Compound, Case, Method, Remark, Result
pristine (111) facet of Pd, "ordered monolayer of the thiol C6H6S (R-SH → RS* + ½ H2, R = phenyl), coverage 3.81 molecules nm⁻², 2 per surface cell", rev-vdW-DF2, r2SCAN+rVV10's magnetism here may be an artefact, "number of adsorbate–surface bonds averaged over the molecules 3 per molecule; avg. bond length, adsorbate S to substrate Pd 2.43 Å"
"HfO2(001) (monoclinic, clean surface)", "ordered monolayer of the carboxylic acid C8H8O2 (R-COOH → RCOO* + H*, R = benzyl, H* on a surface anion), coverage 2.53 molecules nm⁻², 2 per surface cell", rev-vdW-DF2, includes a rearrangement of the surface, "number of adsorbate–surface bonds averaged over the molecules 2 per molecule; avg. bond length, adsorbate O to substrate Hf 2.17 Å"
"4H-SiC(0001), with one OH on each top Si atom", "ordered monolayer of the silanetriol C12H12O3Si (O-H* + R-Si(OH)3 → O-Si(OH)2R* + H2O, R = biphenyl-4-yl), 3.49 molecules per nm², 2 per cell", rev-vdW-DF2, on the hexagonally stacked one of this polytype's two terraces; the silanes aren't cross-linked, "number of adsorbate–surface bonds averaged over the molecules 1 per molecule; avg. bond length, adsorbate Si to substrate O 1.64 Å"
pristine (111) facet of Ag, "ordered monolayer of the phosphonic acid C6H7O3P (R-PO(OH)2 → RPO3* + H2, R = phenyl), coverage 3.47 molecules nm⁻², 1 per surface cell", rev-vdW-DF2, -, "number of adsorbate–surface bonds averaged over the molecules 6 per molecule; avg. bond length, adsorbate O to substrate Ag 2.35 Å"
pristine (110) facet of Cu, "ordered monolayer of the thiol C6H6S (R-SH → RS* + ½ H2, R = phenyl), coverage 3.19 molecules nm⁻², 2 per surface cell", rev-vdW-DF2, "without the metal adatoms that real thiolates bind; a ring has leant over, and binds through its carbons", "number of adsorbate–surface bonds averaged over the molecules 4 per molecule; avg. bond length, adsorbate S to substrate Cu 2.27 Å; avg. bond length, adsorbate C to substrate Cu 2.36 Å"
bare Mo(110), "ordered monolayer of the thiol C6H6S (R-SH → RS* + ½ H2, R = phenyl), 4.09 molecules per nm², 2 per cell", rev-vdW-DF2, "a ring has leant over, and binds through its carbons", "number of adsorbate–surface bonds averaged over the molecules 5.5 per molecule; avg. bond length, adsorbate C to substrate Mo 2.42 Å"
bare wurtzite ZnO(10-10), "ordered monolayer of the carboxylic acid C3H6O2 (R-COOH → RCOO* + H*, R = ethyl, H* on a surface anion), 4.47 molecules per nm², 3 per cell", rev-vdW-DF2, -, "number of adsorbate–surface bonds averaged over the molecules 1.33 per molecule; avg. bond length, adsorbate O to substrate Zn 1.96 Å"
"bare CoSi2(111), ending in a Si-Co-Si trilayer", "ordered monolayer of the amine C6H7N (R-NH2 → RNH2*, R = phenyl), coverage 4.1 molecules nm⁻², 2 per surface cell", rev-vdW-DF2, not every molecule is bonded to the surface, number of adsorbate–surface bonds averaged over the molecules 0.5 per molecule; N(molecule)–Si(surface) bond length 1.99 Å
unfunctionalized TiN(100), "ordered monolayer of the thiol C6HF5S (R-SH → RS* + ½ H2, R = pentafluorophenyl), coverage 3.2 molecules nm⁻², 2 per surface cell", rev-vdW-DF2, -, "number of adsorbate–surface bonds averaged over the molecules 2.5 per molecule; avg. bond length, adsorbate F to substrate Ti 2.56 Å; avg. bond length, adsorbate S to substrate Ti 2.58 Å"